DFT results

| crystal | case | functional | remark | ¹⁷O quadrupolar coupling constant C_Q [MHz] |
|---|---|---|---|---|
| amorphous InGaZnO4 of low density (4.75 g/cm³) | O atom (bonded to 1 In and 3 Zn; 3.92 Å from the defect) at interstitial H (charge -1; as H on metal; nearest metals Zn at 1.6 Å, In at 2.1 Å, Zn at 2.1 Å, Ga at 3.0 Å and In at 3.2 Å) | LAK on r2SCAN geometries | such values missed their lab check; a learned potential made the glass; usually not the lowest form at this charge | 2.09 |